Simulation summary

- NbW3O8 (R3m): PET-OMat-S (machine-learned potential) (remark: doubtful: it includes the strain energy of another functional's geometry) mixing energy relative to NbO$_2$ and WO$_2$ in the R3m structure -37.56 meV per atom